Compound & Space group & Case & Method & Remark & Result \\
\hline
α-quartz SiO2 & P3221 & C on Si's site next to P on Si's site, charge 0, spin 1/2, about C1 symmetry, nucleus: O with 2 Si at 1.60 Å, 2.89 Å from the atom with the most spin & DD-PBE0 on HSE06 geometries & this charge is never the stable one & ¹⁷O Fermi contact term -19.8 MHz; anisotropic ¹⁷O hyperfine coupling constant b (A∥ = a + 2b) -2.69 MHz; ¹⁷O quadrupolar coupling constant C$_{Q}$ -5.63 MHz; net unpaired spin inside the atomic Voronoi polyhedron 0.026 electrons \\
SiCl$_{3}$ transfer from adsorbed cyclo[CH(SiCl$_{3}$)CHCHCHCH] to the Si-terminated IrSi(011) surface (indexed with b < a < c) to leave adsorbed Cp & - & - & rev-vdW-DF2 & - & Si-C bond length in the transition state (breaking bond) 2.59 Å; imaginary frequency of the transition state (magnitude, rigid slab) 121 1/cm; net QTAIM charge on the adsorbate in the transition state -1.27 e; ZPVE correction to the forward barrier height -0.10 eV \\
CHNH* dissociation into CNH* + H* on ScSi(010) (Sc/Si termination, c < a < b setting) & - & - & r²SCAN+rVV10//rev-vdW-DF2 & the same calculation in rev-vdW-DF2 missed its lab check & activation barrier relative to the adsorbed reactant 0.94 eV \\
gaseous Si(CH3)3(OB(OSiH3)2) & - & - & ωB97X-D3(BJ) & - & dipole moment 1.12 D \\
clean amorphous InGaZnO$_{4}$ surface & - & surface O atom (bonded to Ga, Zn and In, and to Mg of the adsorbate; 1.7 Å below the adsorbate-free surface's top heavy atom) beside intact adsorbed MgCp2, 0.86 nm⁻² coverage & r²SCAN+rVV10 & one small patch, and a learned potential made the glass; partly dissociated, with a bond stretched by over 18%; at best metastable, as a reacted form is lower & internuclear distance of the oxygen-gallium bond 1.89 Å; internuclear distance of the oxygen-zinc bond 2.00 Å; internuclear distance of the oxygen-indium bond 2.40 Å; surface–adsorbate O–Mg bond length 1.99 Å \\
HfCp(NMe2)3 adsorbed on bare rutile TiO2(110) & - & coverage 0.87 per nm², intact & r²SCAN+rVV10 & at best metastable, as a reacted form is lower in r2SCAN+rVV10 & distortion energy of the surface on adsorption 1.06 eV; adsorbate deformation energy 1.11 eV; interaction energy between the distorted adsorbate and distorted surface -3.49 eV; ΔE$_{c}$,nl on adsorption (nonlocal dispersion term) -0.90 eV \\
W (110), bare & - & reaction MoCp2H2 → MoH(C5H5)2* + H* (MoCp2H2 = bis(cyclopentadienyl)dihydridomolybdenum) at a full inhibitor layer of acetylacetone (enol) (bound by Hacac → C5H7O2* + ½ H2; 2.7 per nm²), less one molecule per cell,, surface cell area 1.48 nm² & rev-vdW-DF2//r²SCAN+rVV10 & not checked against measurements; an unconfirmed saddle & apparent barrier (transition state vs. separated reactants) -2.35 eV; ΔE$_{TS}$, inhibited minus uninhibited surface, each at its best site 2.12 eV \\
reaction of adsorbed cyclo[CH(O)CHCH$_{2}$CH$_{2}$CHCH] with adsorbed O to adsorbed cyclo[CH(O)CHCH$_{2}$CHCHCH] and OH on Rh(211) & - & - & harmonic transition-state theory on rev-vdW-DF2 & this method missed its lab check on barriers & log10 of the forward rate coefficient in s⁻¹ per surface site at 200 °C, for unit coverages of the reactants 3.8; log10 of the forward rate coefficient in s⁻¹ per surface site at 300 °C, for unit coverages of the reactants 5.4; log10 of the forward rate coefficient in s⁻¹ per surface site at 400 °C, for unit coverages of the reactants 6.5; log10 k$_{b}$ (s⁻¹ per site, unit coverages) at 300 °C -0.6 \\
amorphous-phase HfSiO$_{4}$ & - & reaction Hf-O + HCl → Hf-Cl + H-O of one molecule with one Hf-O bond, one typical site with d(Hf–O) = 2.11 Å, CN(attacked Hf) = 6 O, CN(leaving O) = 1 Si + 2 Hf, angles at O = 92° and 135° to this bond & r²SCAN+rVV10 & a learned potential made the glass & ZPE correction to the energy of the reactant complex (relative to the isolated molecule and pristine glass) 0.08 eV \\
the aqueous conversion of [ZnCl2(H2O)2] (tetrahedral, singlet) to [ZnCl2(H2O)4] (octahedral, singlet) & - & balanced by liquid water & ωB97M-V/SMD//B3LYP-D4 with no outer waters & not checked against measurements & standard Gibbs free energy change at 25 °C 21.3 kJ mol⁻¹ \\
gaseous Ti(NMe2)4(SMe2) & - & - & PBE0-D3(BJ) & - & dipole moment 1.26 D; E(HOMO) -5.67 eV; computed energy difference between the LUMO and the HOMO 5.32 eV; ZPE 1058.2 kJ mol⁻¹; standard molar entropy at 298 K 738 J/(mol K); harmonic wavenumber of the strongest infrared band 2966 1/cm \\
gas-phase dissociative electron attachment e⁻ + AlMe3(SMe2) → AlMe3⁻ + Me2S & - & - & ωB97M-V//ωB97X-D3(BJ) & not checked against measurements & thermodynamic energy threshold E$_{thr}$ at 0 K 0.90 eV \\
polar orthorhombic ZrO$_{2}$ (space group 29) with a cation-site Ce fraction of 12.5% & - & film orientation (111), -2% biaxial strain, Zr$_{28}$Ce$_{4}$O$_{64}$ simulation cell, one quasi-random structure & HSE06 on r²SCAN+rVV10 geometries & not checked against measurements & computed VBM–CBM gap (counting any defect levels) 3.97 eV \\
Al(110) slab, initially bare, with N surface coverage of 8.9 atoms per square nanometre & - & reaction NH3(g) → N(surface) + 3/2 H2(g), 0.90 nm² supercell & RPBE//r²SCAN+rVV10 & r2SCAN+rVV10 missed its lab check; a rebuilt layer, which a real surface needn't reach & average ΔE of reaction over the coverage range from zero to the present coverage -0.57 eV \\
AsGa & F-43m, No. 216 & biaxial tension, ε$_{xx}$ = ε$_{yy}$, σ$_{zz}$ = 0, z ⊥ (100) & r²SCAN & not checked against measurements & ideal biaxial strength (first maximum of the true stress) 11.8 GPa; biaxial engineering strain ε$_{peak}$ corresponding to the peak stress 21.1 %; ideal strength normalized by the biaxial modulus 0.096 \\
bare Ir(111) & - & ordered monolayer of the thiol C12H26S (R-SH → RS* + ½ H2, R = dodecyl), 5.24 molecules per nm², 1 per cell & r²SCAN+rVV10 on rev-vdW-DF2 geometries & this kind of calculation missed its lab check; such changes were mostly too negative & coating-induced work function change -2.36 eV \\
alpha-As2Te3 & C2/m & H on Te's site, on the 4i site with 3 As neighbours at a mean 2.80 Å & HSE06 & - & d$_{min}$(H–As), q = +1 1.54 Å; magnitude of the H displacement from its lattice site for defect charge +1 1.30 Å; d$_{min}$(H–As), q = -1 1.53 Å; magnitude of the H displacement from its lattice site for defect charge -1 1.29 Å \\
pristine (-111) facet of m-HfO$_{2}$ & - & Cl atom (bonded to 2 Hf of the surface) of reacted SiCl4 (split into Cl3Si (on Hf and O) and Cl (on Hf)), 0.76 nm⁻² coverage & r²SCAN+rVV10 & other products may be lower & length of the shortest bond from chlorine to surface hafnium 2.60 Å; distance from Cl to the farthest surface Hf atom bonded to it 2.91 Å; height above the topmost non-hydrogen atom of the adsorbate-free surface 0.9 Å \\
Pd3P & Pnma & - & r²SCAN+rVV10//rev-vdW-DF2 & not checked against measurements; counts from a falsely ferromagnetic state of an element & ΔE$_{f}$ (from solid Pd and black phosphorus) -0.51 eV atom⁻¹ \\
Os & P63/mmc & free-standing 0.86 nm thick (0001) film, 4 atomic layers, 300 K, current along [1-100] & PBEsol on rescaled r²SCAN geometries & not checked against measurements & ballistic Landauer conductance per width 16.3 G₀/nm; ballistic electrical conductance divided by cross-section area 1.46 ×10¹⁵ S/m²; Sharvin conductance per unit area relative to the bulk value 1.29; relative conductivity σ/σ$_{bulk}$ (constant-τ approximation, same τ for both) 1.11 \\
AsIn & F-43m, No. 216 & coherent twin boundary with (111) as the twin plane, rotation twin, 3% tensile strain normal to the plane, including the work done against that constant stress, repeat distance 36 Å & HSE06 on r²SCAN geometries & not checked against measurements; a shift away from the gap comes only from the repetition & computed bandgap narrowing -0.006 eV; ΔE$_{VBM}$ (E$_{VBM}$ minus that of the perfect crystal) 0.003 eV; conduction band offset relative to the perfect crystal (positive upward) 0.008 eV \\
F–Si(100)(2×1) with one Si–F bond per dimer atom & - & O atom (in C5H13AlO; bonded to C and Al, and to Si of the surface) of reacted AlMe2(OiPr) (turned into C5H13AlFO (with F from the slab, on Si)), 0.85 nm⁻² coverage & PBEsol ΔSCF on r²SCAN+rVV10 geometries & not checked against measurements; other products may be lower & O 1s binding energy shift relative to O bonded to C and Al in gas-phase AlMe2(OiPr) 1.73 eV \\
MoBr$_{2}$(CO)$_{2}$⁺ + CO + 2e⁻ channel in electron ionization of gas-phase MoBr$_{2}$(CO)$_{3}$ & - & - & r²SCAN-D4//ωB97X-D3(BJ) & not checked against measurements; a ground state's spin is unsure & thermodynamic energy threshold E$_{thr}$ at 0 K 9.47 eV \\
HCHO on clean Mo(110) & - & adsorbed as the whole molecule, 0.89 per square nanometre & vdW-DF2 & - & minimum O-Mo distance between adsorbate O and surface Mo 2.14 Å \\